Simulation summary

Within DFT (PBEsol), S replacing P (SP) in SrFe2P4 in No. 139 (1/16 substitution) is found to have an average DOS within approximately ±0.4 eV of the Fermi level of 0.562 states/eV per atom.
Within HSE06 hybrid DFT, Ba2Pt8As in No. 8 is found to have an average DOS within approximately ±0.4 eV of the Fermi level of 0.356 states/eV per atom.